First-principles data

Crystal & Space group & Functional & Remark & Energy given off on taking up solid Al [eV per Al atom] \\
\hline
YGa3 & Pm-3m & r²SCAN & the crystal is unstable & 0.02 \\